First-principles data

r2SCAN meta-GGA gives AuAsTe4 in C2/m a formation energy of 0.0 eV/atom. DFT (PBEsol) gives a neutral missing O atom (4-fold site) in FeBiO4 in Cmmm (24-atom supercell, elemental reference states) (remark: doubtful: a label or description may not fit the structure that was computed) a formation energy of 0.6 eV. HSE12 gives the InTiF5 (010) surface in Imm2 (8.9 Å slab) a theoretical smallest direct gap of 3.656 eV. TASK gives Th4PNAs2O2 in Pm (remark: doubtful) a hole mass (harmonic mean over directions) of 0.788 m_e. r2SCAN-L gives LaTaSi3 in P6_3/mmc a theoretical band gap of 0.0 eV. HSE06+D3(BJ) predicts that a Sn-on-Sb substitution (site 1 of 3) in SbTe in P-3m1 (on 1 of 24 sublattice sites) (remark: doubtful: it includes the strain energy of another functional's geometry) has a substitution energy of -0.6 eV. DFT (PBEsol) gives the (11-20) surface of BaSiF6 in R-3m (10.8 Å film) an electron affinity of 1.5 eV. HSE06 hybrid DFT predicts that a (100) surface slab of Mn5Ge (t ≈ 7 Å, outermost Mn atoms replaced with Cu) has a magnetic moment of 1.8 μB/atom. r2SCAN-L predicts that neutral interstitial H in MnGe2Cl6 in C2/m (27-atom host supercell) has a net spin moment of the cell of 14 μB and a largest spin moment on one atom of 4.485 μB. HSE06 hybrid DFT gives the Y5Sc4Rh4 (101) surface in I4/m (7.8 Å slab) a theoretical band gap of 0.0 eV. r2SCAN meta-GGA predicts that the (10-10) surface of Zr2GaC in P63/mmc (14.3 Å film) (remark: doubtful: it includes the strain energy of another functional's geometry) has a surface energy of 2.3 J/m2. DFT (PBEsol) gives a neutral Sb-on-Te antisite defect (site 2 of 3) in a sheet of ordered Sb2S0.5Te2.5 (40-atom supercell, elemental reference states) a formation energy of 0.8 eV.